Computed values

r²SCAN+rVV10 predicts that pseudomorphic Mo/c-TaN(100) with a clean substrate surface (remark: this method missed its lab check on wetting; depends on the slab's thickness, as the crystal is unstable; includes a change of the substrate itself; a soft, vacancy-free slab, unlike the real crystal; the slab's layers can slide, which moves energies by 0.2 eV) has an energy per atom to add monolayer 2 from the unstrained bulk metal of -0.56 eV. HSE06 on r²SCAN geometries predicts that a Ga atom (neighbours O at 1.82, 1.84, 1.87 and 1.88 Å; nearest metal Ga at 3.08 Å; 4.75 Å from the defect) at an O vacancy (charge +1; the missing O was bonded to 1 Ga and 2 Zn; nearest metals Ga at 1.9 Å, Zn at 2.3 Å, Zn at 2.3 Å, Zn at 3.1 Å and In at 3.7 Å) in low-density a-InGaZnO4 (ρ = 5.24 g/cm³) (remark: a learned potential made the glass; this form is never the stable one in HSE06) has a net s spin on the atom (in its PAW sphere) of 0.006 electrons, a net p spin on the atom (in its PAW sphere) of 0.006 electrons and a net d spin on the atom (in its PAW sphere) of 0.001 electrons.